InAs(110) clean surface, reaction GaCl3(g) → GaCl2* + Cl* (dissociative adsorption; GaCl2 goes to the As atom and Cl to the In atom) at two bonded surface atoms (bare In and bare As), 1.57 nm² cell / r²SCAN+rVV10 / bond distance of the new Ga-As bond in the product state 2.33 Å / bond distance of the new Cl-In bond in the product state 2.38 Å
adsorbate-free GaAs(111)A in its (2×2) phase, reaction Ga(C2H5)3(g) → Ga(C2H5)2* + C2H5* (dissociative adsorption; Ga(C2H5)2 goes to the As atom and C2H5 to the Ga atom) at two bonded surface atoms (bare Ga and bare As), 1.66 nm² cell / r²SCAN+rVV10 / bond distance of the new Ga-As bond in the product state 2.51 Å / bond distance of the new C-Ga bond in the product state 1.99 Å
In0.5Ga0.5As(110) clean surface, reaction Ga(CH3)3(g) → Ga(CH3)2* + CH3* (dissociative adsorption; Ga(CH3)2 goes to the As atom and CH3 to the Ga atom) at two bonded surface atoms (bare Ga and bare As), 1.46 nm² cell / r²SCAN+rVV10 (remark: one random arrangement of the alloy) / bond distance of the new Ga-As bond in the product state 2.41 Å / bond distance of the new C-Ga bond in the product state 1.97 Å